First-principles data

## aqueous conversion of [Ru(NH3)5(H2O)2]⁴⁺ (capped trigonal prismatic, singlet) to [Ru(NH3)5(H2O)]⁴⁺ (octahedral, triplet), H₂O(l) used to balance the equation
LC-ωPBE-D3(BJ)/SMD//B3LYP-D4 with no outer waters results
remark: not checked against measurements
standard Gibbs energy change at 25 °C: -15.6 kJ/mol

## aqueous conversion of [Cr(C3H3O4)(H2O)4]²⁺ (octahedral, quartet, ligand bound by 2 carboxyl O, protonated at carboxyl O) to [Cr(C3H3O4)(H2O)5]²⁺ (octahedral, quartet, ligand bound by 1 carboxyl O, protonated at carboxyl O), balanced by liquid water; ligand, in any protonation state: malonate
LC-ωPBE-D3(BJ)/SMD//B3LYP-D4 with no outer waters results
remark: not checked against measurements
standard Gibbs energy change at 25 °C: 0.7 kJ/mol

## aqueous conversion of [Ce(C7H5O2)(H2O)7]²⁺ (capped square antiprismatic, doublet, ligand bound by 2 carboxyl O) to [Ce(C7H5O2)(H2O)6]²⁺ (dodecahedral, doublet, ligand bound by 2 carboxyl O), balanced by liquid water; ligand, in any protonation state: benzoate
LC-ωPBE-D3(BJ)/SMD//B3LYP-D4 with no outer waters results
remark: not checked against measurements
standard Gibbs energy change at 25 °C: -2.5 kJ/mol

## the aqueous conversion of [TiO(C2H6O2)(H2O)3]²⁺ (distorted octahedral, singlet, ligand bound by 2 alcohol OH, protonated at coordinated alcohol O ×2) to [Ti(C2H5O2)(OH)(H2O)4]²⁺ (octahedral, singlet, ligand bound by 1 alcohol O, protonated at alcohol O), balanced by liquid water; ligand, in any protonation state: ethylene glycol
r2SCAN-D4/SMD//B3LYP-D4 with no outer waters results
remark: not checked against measurements
standard Gibbs energy change at 25 °C: -12.0 kJ/mol